Computed values

crystal; system; method; remark; overall classical barrier height (ZPE excluded) [eV]
outward diffusion of O at the Si-terminated C54-TiSi2(111) surface; axes a < b < c, 1.5 O atoms/nm², from its most stable site 2.15 to 4.3 Å deep to that up to 2.15 Å deep; RPBE on rescaled rev-vdW-DF2 geometries; "not checked against measurements; the clean surface is partly reconstructed"; 0.46